Calculated properties

An O atom (bonded to 1 In, 1 Ga and 1 Zn; 3.74 Å from the defect) at interstitial H (charge +1; as a hydroxyl; nearest metals Ga at 2.4 Å, Ga at 2.6 Å, In at 2.7 Å, In at 2.8 Å and Ga at 2.9 Å) in amorphous InGaZnO4 generated with a cooling rate of 270 K/ps was studied in LAK on r²SCAN geometries (remark: such values missed their lab check; a learned potential made the glass), where its quadrupole coupling C_Q of ¹⁷O equals 5.09 MHz.